Simulation summary

rev-vdW-DF2 gives the band of the O-H stretch of weakly hydrogen-bonded OH bonded to Si (the higher in wavenumber of 2 such; 2 modes per cell) at the reacting site before the step O-SiMe3* + SiCl4 → O-SiCl3* + SiMe3Cl (earlier: SiMe3(NMe2) binds at O-H and loses NMe2 as HNMe2) on hydroxylated α-cristobalite SiO2(101) (single silanols, 4.9 OH/nm²) (1.6 nm² supercell) an average length of the bonds undergoing the stretching vibration of 0.977 Å.